Simulation summary

[DFT (PBEsol)] indium lead oxide In₇PbO₁₂ (#1), near configuration (remark: doubtful: the reference from which the result counts may be unsound): E_int of the pair (< 0 for attraction) = -0.171 eV
[SG4] magnesium silver bismuth selenide MgAg₅Bi₂Se₈ (#111), middle impurity pair (remark: doubtful: it includes the strain energy of another functional's geometry): E_int of the pair (< 0 for attraction) = 0.034 eV
[hybrid DFT (HSE06)] Sr₇CaSb₂As₂ (#71), near configuration (remark: doubtful: it includes the strain energy of another functional's geometry): E_int of the pair (< 0 for attraction) = -0.021 eV
[PBEsol+D3(BJ)] MgZn3Sn2SO7 (Cm), close pair (remark: doubtful: it includes the strain energy of another functional's geometry): E_int of the pair (< 0 for attraction) = 0.086 eV
[hybrid DFT (HSE06)] Al7GeC4O4 (Cm), close pair (remark: doubtful: it includes the strain energy of another functional's geometry): E_int of the pair (< 0 for attraction) = -0.994 eV
[DFT (r2SCAN)] Hg₃Zn₁₂S₃As₂Se₁₀ (#8), middle impurity pair (remark: doubtful: the reference from which the result counts may be unsound): E_int of the pair (< 0 for attraction) = 0.136 eV
[r²SCAN+SOC] lanthanum yttrium tantalum oxide LaY₅Ta₂O₁₄ (#1), near configuration (remark: doubtful: it includes the strain energy of another functional's geometry): E_int of the pair (< 0 for attraction) = 0.633 eV
[CHGNet 0.3.0 (machine-learned potential)] Cs₄Tl₂Rh₂BrCl₁₁ (#6), middle impurity pair: E_int of the pair (< 0 for attraction) = -0.002 eV
[SCAN+rVV10] Al4GaB7P12 (Cm), close pair (remark: doubtful: it includes the strain energy of another functional's geometry): E_int of the pair (< 0 for attraction) = -0.444 eV
[r²SCAN-L] Zr₅TaAsN₅ (#1), middle impurity pair (remark: doubtful: it includes the strain energy of another functional's geometry): E_int of the pair (< 0 for attraction) = -1.117 eV
[DFT (PBEsol)] Hf₉Zr₃N₅F (#8), middle impurity pair (remark: doubtful: the reference from which the result counts may be unsound): E_int of the pair (< 0 for attraction) = 0.011 eV
[DFT (PBEsol)] Ga₆Al₂P₂SiSb₅ (#38), widely separated impurity pair: E_int of the pair (< 0 for attraction) = 0.075 eV